Computed values

- VSn2PtS7Te (Cm): DFT-LDA (remark: doubtful: it includes the strain energy of another functional's geometry) energy of mixing from Sn3PtS7Te and V3PtS7Te in the R3m structure 55.64 meV/atom